Computed values

According to r2SCAN, monoclinic Cd<sub>2</sub>VO<sub>3</sub>(PO<sub>4</sub>) (Cm) has a V<sub>zz</sub>(Cd) of 6.55 ×10²¹ V/m², a cadmium electric field gradient (EFG) asymmetry parameter of 0.82, a V<sub>zz</sub>(V) of 5.09 ×10²¹ V/m², a vanadium electric field gradient (EFG) asymmetry parameter of 0.37, an absolute value of eQV_zz/h at the vanadium nucleus of 6.40 MHz and a highest zero-field quadrupole resonance frequency of the V nuclei of 1.35 MHz. At the r²SCAN+U level, Na2SrCoV2O8 (P21/c) shows a hole effective mass along [010] of 4.6 mₑ.